Simulation summary

formula & symmetry & case & functional & volume per atom [Å3/atom] \\
\hline
Ni$_2$TaSi & P2$_1$, No. 4 & - & r²SCAN & 12.3 \\
Ba$_2$NiAlN$_3$ & P$\bar{1}$, No. 2 & - & r²SCAN & 19.1 \\
UNb$_3$ & P4/nmm, No. 129 & - & r²SCAN & 18.6 \\
Hf3O4 & Imm2 & - & r²SCAN & 12.8 \\
GaTi$_2$TaO$_8$ & P2$_1$/m, No. 11 & - & r2SCANh & 10.6 \\
LaCe$_2$YO$_6$ & P3m1, No. 156 & - & r²SCAN & 15.4 \\
V2Co3RhGa2 & Pn-3m & - & r²SCAN & 12.3 \\
Mn$_2$Sc$_2$S$_5$ & C2/m, No. 12 & - & r2SCAN+rVV10 & 19.3 \\
ordered Ta$_{0.5}$Nb$_{0.5}$S$_2$ & Pmma, No. 51 & - & r2SCAN+rVV10 & 19.6 \\
LaRuF7 & P-1 & - & r2SCAN+rVV10 & 13.5 \\
Ti3CrC & C2/m & - & r²SCAN & 14.5 \\
Ti$_4$CN$_3$ & R$\bar{3}$m, No. 166 & - & r²SCAN & 9.6 \\
Ba$_3$RhSe$_5$ & P2$_1$/m, No. 11 & treated as non-magnetic & r²SCAN & 31.4 \\
Au2MoO4(CO2) & I-4c2 & - & r2SCAN+rVV10 & 15.9 \\
LiBiSe$_2$ & Fd$\bar{3}$m, No. 227 & - & r2SCAN+rVV10 & 23.9 \\
Zr$_3$Se$_5$ & Fddd, No. 70 & - & r2SCAN+rVV10 & 23.9 \\
Ca$_3$C$_3$Se & P$\bar{6}$m2, No. 187 & - & r²SCAN & 19.0 \\
CaPtGa$_2$O$_5$ & P2$_1$/m, No. 11 & - & r²SCAN & 11.8 \\
Cu$_3$GeO$_5$ & P$\bar{1}$, No. 2 & - & r²SCAN & 10.9 \\
TiVMn$_3$Sn & P3m1, No. 156 & - & r²SCAN & 15.3 \\
RaAg$_2$Au$_4$ & C2/m, No. 12 & - & r²SCAN & 23.6 \\
Ca$_2$TiF$_6$ & P$\bar{3}$m1, No. 164 & - & r2SCAN+U & 12.7 \\
(H$_3$O)Fe$_2$O(AsF$_6$)$_4$F & Pmc2$_1$, No. 26 & - & r2SCAN+U+rVV10 & 12.0 \\
Na$_4$WSe$_4$S & P2$_1$2$_1$2$_1$, No. 19 & treated as non-magnetic & r²SCAN & 27.2 \\